Calculated properties

r2SCAN predicts that interstitial Mg in amorphous Pd$_{80}$Si$_{20}$ (largest interstitial voids as initial sites, relaxed, arithmetic mean over sites) (remark: not checked against measurements; a learned potential made the glass; other atoms move most in some hops) has an E$_{sol}$ at the TS of the minimum-barrier hop (vs. bulk Mg) of -0.04 eV.

optB88-vdW//rev-vdW-DF2 gives the reaction TaCp(NH)* + H* → Ta(NH)* + CpH* on N-terminated ε-TaN(10-11) (remark: this method puts whole depositions too far uphill) a reaction energy with each species adsorbed separately of 1.40 eV.